Computed values

crystal, space group, functional, C33 [GPa], C44 [GPa], C66 [GPa]
LiSAF, No. 163, RPBE, 87.4, 34.0, 28.2
cubic perovskite TlMnCl3, Pm-3m, HSEsol, 71.3, 17.1, 17.1
thenardite-type cadmium orthosilicate, -, LAK, 280, 22.8, 42.6
B6O, R-3m, revPBE+D3, 476, 183, 233